DFT results

Task: estimate the ωB97M-V/SMD//B3LYP-D4 with no outer waters result for [WO2(C3H2O4)2]²⁻ in aqueous solution (distorted octahedral, singlet, ligand bound by 4 carboxyl O; ligand, in any protonation state: malonate).
Answer: lowest Wiberg bond order from W to the ligand's carboxyl O 0.34, highest Wiberg bond order from W to the ligand's carboxyl O 0.57 and Wiberg bond order from W to oxo 1.66